Calculated properties

When CdGeP₂ chalcopyrite (+1.6% equibiaxial strain in (110)) is calculated with r2SCAN, the onset of strong absorption (10 per μm) is 2.003 eV, the reflectance at 589 nm is 41.81 %, the refractive index at 589 nm is 4.492, the extinction coefficient at 589 nm is 0.845, the refractive index at 193 nm is 1.505 and the extinction coefficient at 193 nm is 2.433. Experiment gives unstrained CdGeP2 (chalcopyrite, I-42d) a refractive index of 3.15 (at 10600 nm).

When monoclinic GaInB₂As₄ (Cm, #8) (P = 5 GPa) is calculated with HSE06, the onset of strong absorption (10 per μm) is 2.811 eV, the reflectance at 589 nm is 31.74 %, the refractive index at 589 nm is 3.574, the extinction coefficient at 589 nm is 0.150, the refractive index at 193 nm is 2.210 and the extinction coefficient at 193 nm is 3.086.